First-principles data

Within r2SCAN, UPdSb2 (P4/nmm) (+2% biaxial strain in the (001) plane) is found to have a calculated band gap of 0.00 eV.